NbPdGa (I4mm) by DFT-r2SCAN -> N(E) within ~0.2 eV of EF 0.376 states/eV per atom, Fermi-surface average of vF 5.203 10⁵ m/s
PdNb2S3Se3 (Cm) by r²SCAN+D3(BJ) -> N(E) within ~0.2 eV of EF 0.159 states/eV per atom
Sr3MnN3 (P63/m), (0001) surface, 13.0 Å film by DFT-r2SCAN -> N(E) within ~0.2 eV of EF 0.260 states/eV per atom, electron spin polarization in an energy window around EF 82.27 %, max. atomic spin moment ms 1.734 μ_B
(1 0 1) Sn4NiIr surface (P4/mmm, #123), 14.5 Å thick film by BEEF-vdW -> N(E) within ~0.2 eV of EF 0.345 states/eV per atom
Ir2Ti2Mg, (101)-cut slab, about 11 Å thick, orientation given in the ordered crystal's axes, with rhodium in place of the outermost iridium by DFT-HSE06 -> N(E) within ~0.2 eV of EF 0.499 states/eV per atom
(1 0 0) ordered GaAs0.5Sb0.5 surface (P21, #4), 3.8 Å thick film by DFT-PBEsol -> N(E) within ~0.2 eV of EF 0.203 states/eV per atom
(1 1 0) Al3Cr2 surface (P4132, #213), 9.1 Å thick film by DFT-HSE06 -> N(E) within ~0.2 eV of EF 0.428 states/eV per atom
PdTiP, (001)-cut slab, about 11 Å thick, orientation given in the ordered crystal's axes, with hafnium in place of the outermost titanium by DFT-HSE06 -> N(E) within ~0.2 eV of EF 0.496 states/eV per atom
(1 0 1) Fe2ThGe2 surface (I4/mmm, #139), 3.8 Å thick film by DFT-HSE06 -> N(E) within ~0.2 eV of EF 0.351 states/eV per atom, electron spin polarization in an energy window around EF 25.71 %, max. atomic spin moment ms 2.800 μ_B
(0 0 1) NbScGe surface (P4/nmm, #129), 7.4 Å thick film by DFT-PBEsol -> N(E) within ~0.2 eV of EF 0.962 states/eV per atom
(1 0 0) AlZnMg3 surface (C2/m, #12), 10.4 Å thick film by DFT (LDA) -> N(E) within ~0.2 eV of EF 0.314 states/eV per atom
TiRuRhZn (F-43m), (110) surface, 10.6 Å film by mTASK -> N(E) within ~0.2 eV of EF 0.434 states/eV per atom
(1 0 0) InPd2Y2 surface (P4/mbm, #127), 11.5 Å thick film by r²SCAN+SOC -> N(E) within ~0.2 eV of EF 0.562 states/eV per atom
VScSb, (001)-cut slab, about 13 Å thick, orientation given in the ordered crystal's axes, with hafnium in place of the outermost scandium by AM05 -> N(E) within ~0.2 eV of EF 0.808 states/eV per atom, electron spin polarization in an energy window around EF 3.24 %, max. atomic spin moment ms 0.380 μ_B
(1 1 0) GaNiCoHf surface (F-43m, #216), 8.5 Å thick film by DFT-r2SCAN -> N(E) within ~0.2 eV of EF 0.447 states/eV per atom, max. atomic spin moment ms 1.451 μ_B
Li2UN2 (P-3m1), (11-20) surface, 5.2 Å film by r²SCAN+SOC -> N(E) within ~0.2 eV of EF 0.352 states/eV per atom, max. atomic spin moment ms 1.061 μ_B, largest single-atom μ_orb (magnitude) 0.423 μ_B
(1 0 0) CuAgLa2 surface (Pmn21, #31), 7.0 Å thick film by DFT-r2SCAN -> N(E) within ~0.2 eV of EF 0.994 states/eV per atom
(11-20) Hf2CSe surface (R3m, #160), 6.8 Å thick film by HSE03 -> N(E) within ~0.2 eV of EF 0.353 states/eV per atom
CuAg3 (P4/mmm, #123) by DFT-r2SCAN -> N(E) within ~0.2 eV of EF 0.268 states/eV per atom, Fermi-surface average of vF 10.50 10⁵ m/s
(1 0 0) AlGaAu2Ca surface (P4/nmm, #129), 8.6 Å thick film by rev-vdW-DF2 (remark: doubtful) -> N(E) within ~0.2 eV of EF 0.396 states/eV per atom
Ag4Au (R-3m, #166) by vdW-DF-C09 -> N(E) within ~0.2 eV of EF 0.260 states/eV per atom
NiPt4Co (P4/mmm, #123) by DFT-r2SCAN -> N(E) within ~0.2 eV of EF 0.818 states/eV per atom, electron spin polarization in an energy window around EF -57.09 %, max. atomic spin moment ms 2.250 μ_B
(10-11) Pd2Te3 surface (R-3c, #167), 11.5 Å thick film by DFT-r2SCAN -> N(E) within ~0.2 eV of EF 0.497 states/eV per atom
TiNb3C3 (R3m) by HSEsol -> N(E) within ~0.2 eV of EF 0.472 states/eV per atom
ordered W0.5Mo0.5, (100)-cut slab, ≈8 Å thick, Mo → Ru substitution at the outermost Mo sites by DFT-PBEsol -> N(E) within ~0.2 eV of EF 0.992 states/eV per atom
La2Rh2In (P4/mbm), (100) surface, 3.8 Å film by r²SCAN+SOC -> N(E) within ~0.2 eV of EF 0.683 states/eV per atom
Au2MnMg, (110)-cut slab, around 9 Å in thickness by N12 -> N(E) within ~0.2 eV of EF 0.586 states/eV per atom, electron spin polarization in an energy window around EF -38.64 %, max. atomic spin moment ms 3.783 μ_B
(1 0 0) Pt5Ti surface (Cmmm, #65), 7.7 Å thick film by DFT-r2SCAN -> N(E) within ~0.2 eV of EF 0.790 states/eV per atom
(11-20) Ga2Cu4ZrSc surface (P-6m2, #187), 4.2 Å thick film by DFT-r2SCAN -> N(E) within ~0.2 eV of EF 0.608 states/eV per atom
(0 1 0) PtNbGe surface (P21/m, #11), 7.8 Å thick film by DFT-PBEsol -> N(E) within ~0.2 eV of EF 0.647 states/eV per atom
(11-20) MoTaN surface (R3m, #160), 4.4 Å thick film by DFT-HSE06 -> N(E) within ~0.2 eV of EF 0.282 states/eV per atom
AgMg2BaSi (I4mm, #107) by DFT (LDA) -> N(E) within ~0.2 eV of EF 0.449 states/eV per atom